Calculated properties

Task: estimate the r²SCAN + Boltzmann transport with a constant mean free path result for orthorhombic In11Sr3 (space group Immm) (r2SCAN-optimized geometry with lattice parameters a < b < c) (remark: this method missed its lab check; the bands' parts of the mean Hall coefficient nearly cancel, so unequal scattering could change even its sign).
Answer: Hall carrier concentration nH at 295 K (from the magnitude of the mean RH) 6.25 ×10²² cm⁻³ and Hall mobility at 295 K divided by the mean free path in nm 0.472 cm2/V·s

Task: estimate the PBEsol on r²SCAN geometries result for an interstitial Ru atom in hydrogenated amorphous silicon containing 10 at.% hydrogen (charge state q = -1, electron chemical potential at midgap, average over the cells' most stable sites) (remark: not checked against measurements; a learned potential made the glass; an electronic state is unsure; the glass settled further in some cells).
Answer: formation energy in the Ru-rich limit (bulk Ru reference) -0.67 eV and incorporation energy relative to an isolated Ru atom -8.44 eV